formula, theory, remark, log₁₀ of the rate coefficient in cm³ molecule⁻¹ s⁻¹ at 100 °C in the high-pressure limit, log₁₀ of the rate coefficient in cm³ molecule⁻¹ s⁻¹ at 200 °C in the high-pressure limit, log₁₀ of the rate coefficient in cm³ molecule⁻¹ s⁻¹ at 300 °C in the high-pressure limit, log₁₀ of the rate coefficient in cm³ molecule⁻¹ s⁻¹ at 400 °C in the high-pressure limit
gas-phase abstraction TiCpCl3 + CH3 → TiCpCl2 + CH3Cl, transition-state theory with Eckart tunneling on ωB97M-V//ωB97X-D3(BJ), not checked against measurements, -19.8, -18.4, -17.6, -16.9